Computed values

Compound  Case  Theory  Remark  Segregation energy from a substitutional site in bulk Mo (negative if bound) [eV]
Ni at the Σ11 (332)[1-10] symmetric tilt grain boundary in bcc Mo  substituting on the most open Mo site, one solute atom per 0.93 nm²  DFT-r2SCAN  this method missed its lab check  -0.29